crystal; symmetry; case; functional; number of H atoms inserted per formula unit
Cd2 In1 Li1 S4; #10; element: H; the filling of voids (a learned potential's choice of filling); 2